Calculated properties

According to rev-vdW-DF2, the reaction SiH2OC(CH3)(CHC(CH3)(O))* → SiHOC(CH3)(CHC(CH3)(O))* + H* on Si-terminated NiSi2(111) has a stretched Si-H bond length in the TS geometry (bond breaking) of 1.58 Å, a modulus of the imaginary harmonic frequency of the transition structure on a rigid slab of 204 cm⁻¹, a transition-state net Bader charge of the adsorbate of -1.20 e and a zero-point vibrational energy correction to the forward reaction barrier of -0.06 eV.
At the rev-vdW-DF2 level, the splitting of adsorbed SiH<sub>3</sub>Cl into adsorbed SiH<sub>2</sub>Cl and one hydrogen adatom on the silicon-terminated (210) face of HfSi (axis lengths b < c < a) (remark: it probably has a faster way to split) shows a stretched Si-H bond length in the TS geometry (bond breaking) of 2.04 Å, a modulus of the imaginary harmonic frequency of the transition structure on a rigid slab of 448 cm⁻¹, a transition-state net Bader charge of the adsorbate of -0.91 e and a zero-point vibrational energy correction to the forward reaction barrier of -0.08 eV.
According to rev-vdW-DF2, the reaction SiHOC(CH3)(CHC(CH3)(O))* → SiOC(CH3)(CHC(CH3)(O))* + H* on Rh(211) has a stretched Si-H bond length in the TS geometry (bond breaking) of 2.01 Å, a modulus of the imaginary harmonic frequency of the transition structure on a rigid slab of 67 cm⁻¹, a transition-state net Bader charge of the adsorbate of 0.41 e and a zero-point vibrational energy correction to the forward reaction barrier of -0.01 eV.
According to rev-vdW-DF2, Si<sub>2</sub>H<sub>6</sub>* + F* → SiH<sub>3</sub>SiH<sub>2</sub>* + HF* on Si-terminated Mo<sub>5</sub>Si<sub>3</sub>(110) (remark: an earlier saddle may be higher; a reactant or product has no intact minimum) has a stretched Si-H bond length in the TS geometry (bond breaking) of 2.05 Å, a TS H···F distance (bond formation) of 1.11 Å, a modulus of the imaginary harmonic frequency of the transition structure on a rigid slab of 603 cm⁻¹ and a transition-state net Bader charge of the adsorbate of -0.61 e.
According to rev-vdW-DF2, the reaction SiH* → H* + Si* on Ru/Si-terminated CsCl-type RuSi(110) has a stretched Si-H bond length in the TS geometry (bond breaking) of 2.82 Å, a modulus of the imaginary harmonic frequency of the transition structure on a rigid slab of 202 cm⁻¹, a transition-state net Bader charge of the adsorbate of 0.35 e and a zero-point vibrational energy correction to the forward reaction barrier of -0.08 eV.
According to rev-vdW-DF2, the H-transfer step from adsorbed SiH<sub>4</sub> to the Cu(111) surface, SiH<sub>4</sub>* → SiH<sub>3</sub>* + H* has a stretched Si-H bond length in the TS geometry (bond breaking) of 1.95 Å, a modulus of the imaginary harmonic frequency of the transition structure on a rigid slab of 544 cm⁻¹, a transition-state net Bader charge of the adsorbate of -0.08 e and a zero-point vibrational energy correction to the forward reaction barrier of -0.06 eV.
At the rev-vdW-DF2 level, the reaction SiH2F* → SiHF* + H* on Ir(211) (remark: the saddle is mainly another motion than the bond's breaking) shows a stretched Si-H bond length in the TS geometry (bond breaking) of 1.51 Å, a modulus of the imaginary harmonic frequency of the transition structure on a rigid slab of 177 cm⁻¹, a transition-state net Bader charge of the adsorbate of 0.27 e and a zero-point vibrational energy correction to the forward reaction barrier of -0.03 eV.
At the rev-vdW-DF2 level, the decomposition of SiH<sub>2</sub>N(CH<sub>3</sub>)<sub>2</sub>* into SiHN(CH<sub>3</sub>)<sub>2</sub>* and H* over Ni/Si-terminated NiSi(010) (lattice constants ordered b < a < c) shows a stretched Si-H bond length in the TS geometry (bond breaking) of 2.54 Å, a modulus of the imaginary harmonic frequency of the transition structure on a rigid slab of 253 cm⁻¹, a transition-state net Bader charge of the adsorbate of -0.27 e and a zero-point vibrational energy correction to the forward reaction barrier of -0.07 eV.
According to rev-vdW-DF2, SiH<sub>2</sub>I<sub>2</sub>(a) → SiHI<sub>2</sub>(a) + H(a) on the Si-terminated (112) face of the tetragonal polymorph of MoSi<sub>2</sub> has a stretched Si-H bond length in the TS geometry (bond breaking) of 1.58 Å, a modulus of the imaginary harmonic frequency of the transition structure on a rigid slab of 162 cm⁻¹, a transition-state net Bader charge of the adsorbate of -0.13 e and a zero-point vibrational energy correction to the forward reaction barrier of -0.07 eV.
According to rev-vdW-DF2, SiH<sub>3</sub>OC(CH<sub>3</sub>)(CHC(CH<sub>3</sub>)(O))(ads) → SiH<sub>2</sub>OC(CH<sub>3</sub>)(CHC(CH<sub>3</sub>)(O))(ads) + H(ads) on Mo(110) (remark: it probably has a faster way to split) has a stretched Si-H bond length in the TS geometry (bond breaking) of 1.99 Å, a modulus of the imaginary harmonic frequency of the transition structure on a rigid slab of 494 cm⁻¹, a transition-state net Bader charge of the adsorbate of -1.71 e and a zero-point vibrational energy correction to the forward reaction barrier of -0.05 eV.
At the rev-vdW-DF2 level, SiH<sub>3</sub>CH<sub>3</sub>(ads) → SiH<sub>2</sub>CH<sub>3</sub>(ads) + H(ads) on Si-terminated IrSi(011) (axes b < a < c) (remark: the saddle has no imaginary mode on a rigid slab; it probably has a faster way to split; the saddle is mainly another motion than the bond's breaking) shows a stretched Si-H bond length in the TS geometry (bond breaking) of 1.52 Å, a transition-state net Bader charge of the adsorbate of 0.05 e and a zero-point vibrational energy correction to the forward reaction barrier of -0.01 eV.
According to rev-vdW-DF2, the elementary step SiH<sub>3</sub>Cl* → SiH<sub>2</sub>Cl* + H* on the Ni-terminated (100) surface of δ-Ni<sub>2</sub>Si (axes b < a < c) (remark: it probably has a faster way to split) has a stretched Si-H bond length in the TS geometry (bond breaking) of 2.10 Å, a modulus of the imaginary harmonic frequency of the transition structure on a rigid slab of 434 cm⁻¹, a transition-state net Bader charge of the adsorbate of -0.07 e and a zero-point vibrational energy correction to the forward reaction barrier of -0.04 eV.